First-principles data

Within our DFT code (r2SCAN), sodium-doped SnO with a dopant concentration of 10^17.9 cm⁻³, annealed at 275 °C after growth at 295 °C, an anion share of 1 and a hydrogen partial pressure of 10^−2.5 bar (remark: hydrogen from H2 or its compound with the anion, whichever gives it the lower chemical potential; in holes, at the solubility limit) is found to have a log10 of the doping limit per cm³ of 19.42.
Within HSE (33% exact exchange) defect energies in mass action, GaSb (dopant: Zn, doping density: 10^20.53/cm³, growth: 700 °C at anion share 0.8) (remark: in holes, at the solubility limit) is found to have a log10 of the doping limit per cm³ of 20.53.
GaAs (dopant: Zn, doping density: 10^19.2/cm³, growth: 850 °C at anion share 0.48) was studied in HSE (33% exact exchange) defect energies in mass action (remark: in holes, at the solubility limit), where its log10 of the doping limit per cm³ equals 19.99.
Within VASP (PBEsol), InAs incorporating 47% GaAs and 10^18.5 zinc atoms per cm³, grown at 850 °C with anion share 0.2 under a hydrogen pressure of 10^−1 bar and subsequently heat-treated at 400 °C (remark: in holes, at the solubility limit) is found to have a log10 of the doping limit per cm³ of 20.46.
GaAs incorporating 35% AlAs and 10^16.4 zinc atoms per cm³, grown at 675 °C with anion share 0.38 under a hydrogen pressure of 10^−1 bar and subsequently heat-treated at 400 °C was studied in our DFT code (r2SCAN) (remark: in holes, at the solubility limit), where its log10 of the doping limit per cm³ equals 19.90.
Within VASP (PBEsol with hybrid band edges), GaAs (dopant: Mg, doping density: 10^17.4/cm³, growth: 600 °C at anion share 0.5) (remark: in holes, at the solubility limit) is found to have a log10 of the doping limit per cm³ of 17.85.
Within HSE (25% exact exchange in Si, 33% in Ge) defect energies with mass action, Si_(1−x)Ge_x (x = 37%) doped with 10^19.4 cm⁻³ Ga and grown at 750 °C (remark: in holes, at the solubility limit) is found to have a log10 of the doping limit per cm³ of 19.82.
GaSb, doped with 10^19.7 cm⁻³ Ge, grown at 550 °C with anion share 0.5 and 10^−2.5 bar of hydrogen, annealed at 375 °C was studied in VASP (PBEsol) (remark: in holes, at the solubility limit), where its log10 of the doping limit per cm³ equals 20.47.
MoS2, doped with 10^19.3 cm⁻³ P and 10^16.6 cm⁻³ O, grown at 1100 °C with anion share 0.55 and 10^−4 bar of hydrogen, annealed at 600 °C was studied in our DFT code (r2SCAN) (remark: hydrogen from H2 or its compound with the anion, whichever gives it the lower chemical potential; in holes, at the solubility limit), where its log10 of the doping limit per cm³ equals 18.80.
Ga-doped Ge (10^19.8 cm⁻³) grown at 900 °C was studied in HSE (25% exact exchange in Si, 33% in Ge) defect energies with mass action (remark: in holes, at the solubility limit), where its log10 of the doping limit per cm³ equals 20.72.
Within VASP (PBEsol with hybrid band edges), MoSe$_{2}$ incorporating 30% MoS$_{2}$ and 10^19.5 niobium atoms per cm³, grown at 900 °C with anion share 0.75 under a hydrogen pressure of 10^−4 bar and subsequently heat-treated at 550 °C (remark: hydrogen from H2 or its compound with the anion, whichever gives it the lower chemical potential; in holes, at the solubility limit) is found to have a log10 of the doping limit per cm³ of 20.23.
hexagonal 4H-SiC with Al at a doping level of 10^20.15 cm⁻³ (growth conditions: 2200 °C, anion share 0.8) was studied in HSE06 defect energies in mass action (remark: in holes, at the solubility limit), where its log10 of the doping limit per cm³ equals 19.33.
SnSe (dopant: Na, doping density: 10^18.92/cm³, growth: 350 °C at anion share 0.9) was studied in VASP (PBEsol with hybrid band edges) (remark: in holes, at the solubility limit), where its log10 of the doping limit per cm³ equals 19.55.
Within VASP (PBEsol with hybrid band edges), aluminum-doped 4H-SiC with a doping concentration of 10^17 cm⁻³, annealed at 1200 °C after growth at 1700 °C, an anion share of 1 and a hydrogen pressure of 10^−1 bar (remark: hydrogen from H2 or its compound with the anion, whichever gives it the lower chemical potential; in holes, at the solubility limit) is found to have a log10 of the doping limit per cm³ of 17.19.
Within our DFT code (r2SCAN), WS$_{2}$ (dopant: Nb, doping density: 10^19.6/cm³, growth: 600 °C at anion share 0) (remark: in holes, at the solubility limit) is found to have a log10 of the doping limit per cm³ of 19.52.
Within VASP (PBEsol with hybrid band edges), GaAs, doped with 10^19.12 cm⁻³ Be, grown at 1000 °C with anion share 0.3 (remark: in holes, at the solubility limit) is found to have a log10 of the doping limit per cm³ of 20.03.
Within HSE (33% exact exchange) defect energies in mass action, AlSb (dopant: Be, doping density: 10^19.9/cm³, growth: 900 °C at anion share 0.7) (remark: in holes, at the solubility limit) is found to have a log10 of the doping limit per cm³ of 19.61.
GaAs–AlAs alloy (40% AlAs) doped with Be to 10^19 cm⁻³ and grown at 650 °C at anion share 0.7 was studied in our DFT code (r2SCAN) (remark: in holes, at the solubility limit), where its log10 of the doping limit per cm³ equals 20.10.
MoS$_{2}$ (dopant: Nb, doping density: 10^20.32/cm³, growth: 1100 °C at anion share 0.85) was studied in VASP (PBEsol) (remark: in holes, at the solubility limit), where its log10 of the doping limit per cm³ equals 20.98.
Within our DFT code (r2SCAN), ZnTe (dopant: P, doping density: 10^19.3/cm³, growth: 1000 °C at anion share 0.23) (remark: in holes, at the solubility limit) is found to have a log10 of the doping limit per cm³ of 20.42.
a crystal of CdTe grown under hydrogen at 10^0 bar, anion share 0 and a temperature of 800 °C, with phosphorus doping of 10^17 per cm³ was studied in our DFT code (r2SCAN) (remark: in holes, at the solubility limit), where its log10 of the doping limit per cm³ equals 19.64.
CuGaSe2, doped with 10^20.2 cm⁻³ Zn, grown at 800 °C with anion share 1 and copper share 1 was studied in HSE with 33% exact exchange (remark: in holes, at the solubility limit), where its log10 of the doping limit per cm³ equals 19.85.
Within VASP (PBEsol with hybrid band edges), GaSb with 20% GaAs, doped with 10^15.3 cm⁻³ Be, grown at 550 °C with anion share 0.42 (remark: in holes, at the solubility limit) is found to have a log10 of the doping limit per cm³ of 19.54.
Within our DFT code (r2SCAN), MoS$_{2}$ incorporating 30% WS$_{2}$ and 10^20.7 tantalum atoms per cm³, grown at 800 °C with anion share 0.75 under a hydrogen pressure of 10^−4 bar and subsequently heat-treated at 675 °C (remark: hydrogen from H2 or its compound with the anion, whichever gives it the lower chemical potential; in holes, at the solubility limit) is found to have a log10 of the doping limit per cm³ of 20.66.
cubic BN doped with beryllium to a concentration of 10^18.6 cm⁻³ and annealed at 700 °C after growth at 1700 °C, anion share 1 and a hydrogen pressure of 10^−0.5 bar was studied in HSE06 (33% exact exchange in cubic BN) defect energies in mass action (remark: hydrogen from H2 or its compound with the anion, whichever gives it the lower chemical potential; in holes, at the solubility limit), where its log10 of the doping limit per cm³ equals 17.36.
WS$_{2}$–MoS$_{2}$ alloy (5% MoS$_{2}$) doped with Nb to 10^20.6 cm⁻³ and grown at 1100 °C at anion share 0.87 was studied in HSE06 defect energies with mass action (remark: in holes, at the solubility limit), where its log10 of the doping limit per cm³ equals 20.70.
Within VASP (PBEsol), CdTe–ZnTe alloy (50% ZnTe) doped with As to 10^18.35 cm⁻³ and grown at 950 °C at anion share 0.42 (remark: in holes, at the solubility limit) is found to have a log10 of the doping limit per cm³ of 19.95.
Within VASP (PBEsol), Si, doped with 10^20.5 cm⁻³ B, grown at 1200 °C (remark: in holes, at the solubility limit) is found to have a log10 of the doping limit per cm³ of 20.22.
Within VASP (PBEsol with hybrid band edges), WS2 with 50% WSe2, doped with 10^19.6 cm⁻³ Nb, grown at 900 °C with anion share 0.7 (remark: in holes, at the solubility limit) is found to have a log10 of the doping limit per cm³ of 20.48.
Within VASP (PBEsol with hybrid band edges), Al-doped Ge (10^18 cm⁻³) grown at 700 °C (remark: in holes, at the solubility limit) is found to have a log10 of the doping limit per cm³ of 20.23.
MoSe$_{2}$ (dopant: Nb, doping density: 10^20.7/cm³, growth: 1100 °C at anion share 0.72) was studied in HSE06 defect energies in mass action (remark: in holes, at the solubility limit), where its log10 of the doping limit per cm³ equals 20.94.
silicon grown at 1200 °C under a hydrogen partial pressure of 10^−3 bar with gallium and tin concentrations of 10^20.4 and 10^20 cm⁻³ respectively was studied in our DFT code (r2SCAN) (remark: in holes, at the solubility limit), where its log10 of the doping limit per cm³ equals 20.51.